Calculated properties

RPBE//rev-vdW-DF2 gives the reaction cyclo[C(C(CH)(CH3))CHCHC(CH2)CHCH]* + O* → cyclo[C(C(C)(CH3))CHCHC(CH2)CHCH]* + OH* on Ru(10-11) an E_TS − E_IS, with the reactants adsorbed separately as the initial state of 1.54 eV. r2SCAN+rVV10//rev-vdW-DF2 predicts that the reaction Mo(CH2CHCH2)* + H* → Mo* + CH3CHCH2* on Mo(321) (remark: the same calculation in rev-vdW-DF2 missed its lab check; the saddle is only one stage's, and another may be higher; DFT didn't follow the whole path) has an E_TS − E_IS, with the reactants adsorbed separately as the initial state of 1.35 eV. optB88-vdW//rev-vdW-DF2 gives the Langmuir–Hinshelwood step cyclo[CCH2CH2CHCHCH2CHCH](a) + O(a) → cyclo[CCCH2CH2CHCHCH2CH](a) + OH(a) over Rh(211) (remark: the same calculation in rev-vdW-DF2 missed its lab check) an E_TS − E_IS, with the reactants adsorbed separately as the initial state of 1.26 eV. r2SCAN+rVV10//rev-vdW-DF2 predicts that the reaction Ir(EtCp)(CO)2* + O* → Ir(cyclo[C(CHCH3)CHCHCHCH])(CO)2* + OH* on Ir(111) (remark: the same calculation in rev-vdW-DF2 missed its lab check) has an E_TS − E_IS, with the reactants adsorbed separately as the initial state of 1.17 eV.